DFT results

compound  symmetry  case  theory  remark  result
amorphous HfO2 on an amorphous In3GaZn2O8 substrate  -  Hf atom (bonded to 6 O at 1.97 to 2.24 Å; 2.5 Å from the defect's centre; 0.6 Å into the amorphous HfO2 from the interface) at an O vacancy (charge +2; 1.6 Å into the amorphous In3GaZn2O8 from the interface) in a stack  r2SCAN ΔSCF on HSE06 geometries  atoms' shifts narrowly missed their lab check; one small model of the interface; includes a wider rearrangement of the stack; the frozen core made Hf's shifts 21% too large in test molecules  ΔEB(Hf 4f) referenced to the average line position inside the a-HfO2 layer without the defect 0.58 eV
baddeleyite-type hafnium dioxide  -  Ta_Hf defect, charge +1, atom: Hf with 7 O at 2.04 to 2.22 Å, 3.9 Å from the defect  r2SCAN ΔSCF  such values missed their lab check, which had only other elements; the frozen core may make Hf's shifts 10 to 20% too large  Hf 4f core-level shift relative to the perfect crystal 0.28 eV; Hf 4f BE shift due to initial-state effects, relative to the perfect lattice 0.29 eV; final-state contribution to the Hf 4f core-level shift relative to the perfect crystal -0.01 eV
amorphous HfO2 on amorphous Al2O3  -  Hf atom (bonded to 1 H at 1.90 Å and 7 O at 2.00 to 2.73 Å; bonded to the added H; 1.1 Å into the amorphous HfO2 from the interface) at interstitial H (charge -1; 0.1 Å into the amorphous HfO2 from the interface) in a stack  PBEsol ΔSCF on HSE06 geometries  atoms' shifts narrowly missed their lab check; one small model of the interface; includes a wider rearrangement of the stack; the frozen core made Hf's shifts 21% too large in test molecules  Hf 4f core-level shift (CLS) referenced to the same atom in the defect-free cell -0.58 eV; initial-state term of ΔEB(Hf 4f) relative to the same atom in the defect-free model -0.53 eV; contribution of final-state screening to the hafnium 4f XPS shift compared with the same atom without the defect -0.05 eV
HfO2/InAs(001) stack (In-terminated substrate)  -  Hf atom (bonded to 7 O at 2.07 to 2.23 Å; 3.7 Å into the amorphous HfO2 from the interface) in a stack  r2SCAN ΔSCF on HSE06 geometries  atoms' shifts narrowly missed their lab check; one small model of the interface; the frozen core made Hf's shifts 21% too large in test molecules  Hf 4f core-level shift with respect to the mean binding energy in the a-HfO2 interior 0.43 eV
amorphous HfO2 on an amorphous In2O3 substrate  -  Hf atom (bonded to 6 O at 2.04 to 2.33 Å; 1.9 Å from the defect's centre; 0.4 Å into the amorphous HfO2 from the interface) at an O vacancy with added 2 H (charge +4; 0.3 Å into the amorphous In2O3 from the interface) in a stack  PBEsol ΔSCF on HSE06 geometries  atoms' shifts narrowly missed their lab check; one small model of the interface; includes a wider rearrangement of the stack; atoms move off their sites; the passivant doesn't stay bonded at the defect; the frozen core made Hf's shifts 21% too large in test molecules  ΔEB(Hf 4f) referenced to the average line position inside the a-HfO2 layer without the defect 0.34 eV; initial-state component of the Hf 4f binding-energy shift, referenced to the average peak position inside the pristine a-HfO2 0.37 eV; total minus initial-state Hf 4f BE shift, both measured from the mean line inside the amorphous HfO2 with the defect absent -0.03 eV
HfZrO4  Pc  F on O's site, polar orthorhombic phase, Hf and Zr in alternate (001) planes, charge +1, on the O site with 2 Hf at 2.04 to 2.13 Å and 1 Zr at 2.17 Å, atom: Hf with 6 O at 2.09 to 2.21 Å and 1 F at 2.14 Å, 2.1 Å from the defect  r2SCAN ΔSCF  such values missed their lab check, which had only other elements; the frozen core may make Hf's shifts 10 to 20% too large  Hf 4f core-level shift relative to the perfect crystal 0.43 eV; Hf 4f BE shift due to initial-state effects, relative to the perfect lattice 0.39 eV; final-state contribution to the Hf 4f core-level shift relative to the perfect crystal 0.04 eV
a-HfO2/ML-WSe2  -  Hf atom (bonded to 8 O at 1.93 to 2.74 Å; 1.9 Å from the defect's centre; 2.9 Å into the amorphous HfO2 from the interface) at an O dangling bond (backed by two Hf) (charge -1; 1.5 Å into the amorphous HfO2 from the interface) in a stack  PBEsol ΔSCF on HSE06+D3(BJ) geometries  atoms' shifts narrowly missed their lab check; one small model of the interface; the frozen core made Hf's shifts 21% too large in test molecules  Hf 4f core-level shift (CLS) referenced to the same atom in the defect-free cell -0.53 eV; initial-state term of ΔEB(Hf 4f) relative to the same atom in the defect-free model -0.51 eV; contribution of final-state screening to the hafnium 4f XPS shift compared with the same atom without the defect -0.02 eV
HfO2/SiO2/(110) Si heterostructure  -  Hf atom (bonded to 6 O at 1.97 to 2.26 Å; bonded to the added O; 0.3 Å into the amorphous SiO2 from the SiO2/HfO2 interface nearest the channel's lower face) at interstitial O (charge -2; 0.8 Å into the amorphous HfO2 from the SiO2/HfO2 interface nearest the channel's lower face) in a stack  HSE06 ΔSCF  atoms' shifts narrowly missed their lab check; one small model of the interface; includes a wider rearrangement of the stack; a final state kept from drawing electrons into an empty level; the frozen core made Hf's shifts 21% too large in test molecules; includes this model's interface dipole  ΔEB(Hf 4f) referenced to the average line position inside the a-HfO2 layer without the defect -0.30 eV
HfO2-covered Si(001)  -  Hf atom (bonded to 8 O at 2.00 to 2.73 Å; 2.8 Å from the defect's centre; 2.9 Å into the amorphous HfO2 from the interface) at interstitial H (charge +1; 2.2 Å into the amorphous HfO2 from the interface) in a stack  HSE06 ΔSCF  atoms' shifts narrowly missed their lab check; one small model of the interface; the frozen core made Hf's shifts 21% too large in test molecules  ΔEB(Hf 4f) referenced to the average line position inside the a-HfO2 layer without the defect 0.58 eV
amorphous HfO2 on an amorphous InGaZnO4 substrate  -  Hf atom (bonded to 6 O at 1.98 to 2.27 Å; 2.5 Å into the amorphous HfO2 from the interface) in a stack  PBEsol ΔSCF on HSE06 geometries  atoms' shifts narrowly missed their lab check; one small model of the interface; the frozen core made Hf's shifts 21% too large in test molecules  Hf 4f core-level shift with respect to the mean binding energy in the a-HfO2 interior 0.07 eV; initial-state component of the hafnium 4f chemical shift from the mean peak position inside the amorphous HfO2 0.07 eV; final-state part of the Hf 4f CLS (vs. a-HfO2 interior mean) 0.00 eV
orthorhombic Hf0.5Zr0.5O2(100) slab supported on non-crystalline SiO2  -  Hf atom (bonded to 7 O at 2.04 to 2.28 Å; 2.5 Å from the defect's centre; 1.4 Å into the orthorhombic Hf0.5Zr0.5O2 from the interface) at an O vacancy (charge 0; 0.7 Å into the amorphous SiO2 from the interface) in a stack  r2SCAN ΔSCF on HSE06 geometries  atoms' shifts narrowly missed their lab check; one small model of the interface; the alloy is an ordered stand-in; atoms move off their sites; the frozen core made Hf's shifts 21% too large in test molecules  Hf 4f core-level shift (CLS) referenced to the same atom in the defect-free cell -0.20 eV
amorphous HfO2 on an amorphous InGaZn4O7 substrate  -  Hf atom (bonded to 5 O at 1.93 to 2.25 Å; 2.4 Å from the defect's centre; 0.5 Å into the amorphous HfO2 from the interface) at an O vacancy with added 2 H (charge +4; 1.2 Å into the amorphous InGaZn4O7 from the interface) in a stack  HSE06 ΔSCF  atoms' shifts narrowly missed their lab check; one small model of the interface; includes a wider rearrangement of the stack; the passivant doesn't stay bonded at the defect; the frozen core made Hf's shifts 21% too large in test molecules  ΔEB(Hf 4f) referenced to the average line position inside the a-HfO2 layer without the defect 0.86 eV
(010)-oriented monoclinic HfO2 between two (001)-oriented TiN electrodes with O added at an areal density of 3.7 nm⁻²  -  Hf atom (bonded to 6 O at 2.04 to 2.16 Å; 3.4 Å into the monoclinic HfO2(010) from the electrode's outer plane) in a stack  PBEsol ΔSCF on r2SCAN geometries  atoms' shifts narrowly missed their lab check; one small model of the interface; a final state screened by an electron from the metal, up to 1 eV under the poorly screened one; the shift's zero is unsure by a few tenths of an eV; the frozen core made Hf's shifts 21% too large in test molecules  Hf 4f binding energy shift relative to the average in monoclinic HfO2(010) at 3 to 5.5 Å from the metal 0.05 eV; initial-state contribution to the Hf 4f core-level shift relative to the mean line position 3 to 5.5 Å from the metal in monoclinic HfO2(010) 0.14 eV; final-state contribution to the Hf 4f core-level shift relative to the mean line 3 to 5.5 Å from the metal in monoclinic HfO2(010) -0.09 eV
hafnium orthosilicate  I41/amd, No. 141  Va_O–Va_O center, charge 0, atom: Hf with 6 O at 2.10 to 2.30 Å, 2.2 Å from the defect  r2SCAN ΔSCF  such values missed their lab check, which had only other elements; the frozen core may make Hf's shifts 10 to 20% too large  Hf 4f core-level shift relative to the perfect crystal -1.13 eV; Hf 4f BE shift due to initial-state effects, relative to the perfect lattice -0.49 eV; final-state contribution to the Hf 4f core-level shift relative to the perfect crystal -0.64 eV
HfO2/InP(001) stack (In-terminated substrate)  -  Hf atom (bonded to 5 O at 1.96 to 2.11 Å; 2.0 Å into the amorphous HfO2 from the interface) in a stack  HSE06 ΔSCF  atoms' shifts narrowly missed their lab check; one small model of the interface; the frozen core made Hf's shifts 21% too large in test molecules  Hf 4f core-level shift with respect to the mean binding energy in the a-HfO2 interior -0.30 eV
amorphous HfO2 on monolayer WS2  -  Hf atom (bonded to 6 O at 1.93 to 2.26 Å; 6.6 Å into the amorphous HfO2 from the interface) in a stack  PBEsol ΔSCF on HSE06+D3(BJ) geometries  atoms' shifts narrowly missed their lab check; one small model of the interface; the frozen core made Hf's shifts 21% too large in test molecules  Hf 4f core-level shift with respect to the mean binding energy in the a-HfO2 interior 0.09 eV; initial-state component of the hafnium 4f chemical shift from the mean peak position inside the amorphous HfO2 0.04 eV; final-state part of the Hf 4f CLS (vs. a-HfO2 interior mean) 0.05 eV
HfO2 on Ga-terminated GaAs(001)  -  Hf atom (bonded to 6 O at 1.97 to 2.55 Å; 1.9 Å into the amorphous HfO2 from the interface) in a stack  r2SCAN ΔSCF on HSE06 geometries  atoms' shifts narrowly missed their lab check; one small model of the interface; the frozen core made Hf's shifts 21% too large in test molecules  Hf 4f core-level shift with respect to the mean binding energy in the a-HfO2 interior 0.11 eV
a-HfO2 with Ru(0001) top and bottom electrodes  -  Hf atom (bonded to 5 O at 2.02 to 2.11 Å and 1 Ru at 2.82 Å; 2.7 Å into the amorphous HfO2 from the electrode's outer plane) in a stack  LAK ΔSCF on r2SCAN geometries  atoms' shifts narrowly missed their lab check; one small model of the interface; the stack has a lower, rebuilt form; the shift's zero is unsure by a few tenths of an eV; the frozen core made Hf's shifts 21% too large in test molecules  ΔEB(Hf 4f) relative to the a-HfO2 average taken 3–5.5 Å from the metal electrode -0.63 eV
indium gallium zinc oxide  P2/m, No. 10  Li_Zn–Hf_In center, Ga and Zn ordered in rows, charge 0, on the In site with 6 O at 2.17 to 2.23 Å, atom: Hf with 7 O at 2.03 to 2.35 Å, part of the defect  HSE06 ΔSCF on r2SCAN geometries  such values missed their lab check, which had only other elements; the frozen core may make Hf's shifts 10 to 20% too large  ΔEB(Hf 4f) relative to Hf_Ga (q = +1) -0.12 eV
Hf0.5Zr0.5O2/SiO2 on Si(001)  -  Hf atom (bonded to 7 O at 2.03 to 2.39 Å; 5.1 Å into the amorphous Hf0.5Zr0.5O2 from the SiO2/Hf0.5Zr0.5O2 interface nearest the channel's lower face) in a stack  HSE06 ΔSCF  atoms' shifts narrowly missed their lab check; one small model of the interface; a final state kept from drawing electrons into an empty level; the frozen core made Hf's shifts 21% too large in test molecules  Hf 4f core-level shift with respect to the mean binding energy in the a-Hf0.5Zr0.5O2 interior 0.09 eV